Computed values

With optB88-vdW//r²SCAN+rVV10, we obtain for the reaction [C3H7O]* + HfCl4 → Cl* + [C3H7O]HfCl3 at a full inhibitor layer of isopropanol (bound by iPrOH + OH* → C3H7O* + H2O; 5.0 per nm²) on amorphous HfO2 with 6.7 OH per nm² (1.19 nm² cell) (remark: not checked against measurements; one patch of a glass that a learned potential made; other bonds change too) an E(adsorbed products) − E(separated reactants) of -0.76 eV and an overall energy change of reaction from isolated reactants to isolated products of 0.23 eV.